* Sb4Se3STe2 in Pm, no. 6: PBE+D3(BJ) energy of mixing from Sb2Se2Te and Sb2S2Te in the R3m structure -1.239 meV/atom